Computed values

Within HSE06@PBE, a sheet of HfSSe [P3m1] (3 layers) (remark: doubtful: the k-mesh, or the interpolation on it, may be too coarse) is found to have an electron affinity of 4.72 eV. Within DFT (PBE), the trigonal Ge3Sn (10-10) surface [P-3m1] (10.8 Å film, hydrogen-capped) is found to have an electron affinity of 3.99 eV. Within HSE06 hybrid DFT, the trigonal GeS2 (10-10) surface [P3_221] (11.5 Å film) is found to have an electron affinity of 3.83 eV. Within DFT-LDA, a sheet of WMoS4 [Cm] (2 layers) (remark: doubtful) is found to have an electron affinity of 4.21 eV. An atomically thin sheet of rhombohedral GeBiSbTe4 [R3m] (1 layer) was studied in rev-vdW-DF2, where its electron affinity equals 4.36 eV. An atomically thin sheet of PbBi2Te4 was studied in DFT (PBEsol), where its electron affinity equals 4.42 eV. Within DFT (PBE), the rhombohedral AlH3 (11-20) surface [R-3c] (6.6 Å film) is found to have an electron affinity of 3.96 eV. Within PBEsol+D3(BJ), an atomically thin sheet of trigonal Ga2SeS [P-3m1] (1 layer) (remark: doubtful) is found to have an electron affinity of 3.53 eV. An atomically thin sheet of rhombohedral CdCl2 [R-3m] (2 layers) was studied in LAK, where its electron affinity equals 3.81 eV. Within DFT-LDA, an atomically thin sheet of rhombohedral In2SeS [R3m] (2 layers) (remark: doubtful) is found to have an electron affinity of 5.23 eV. Within DFT (PBE), the orthorhombic BiSeCl (0 1 0) surface [Pnma] (4.2 Å film) is found to have an electron affinity of 3.52 eV. Within r2SCAN meta-GGA, the rhombohedral Ga4AlP2As3 (11-20) surface [R3m] (3.9 Å film) is found to have an electron affinity of 3.64 eV.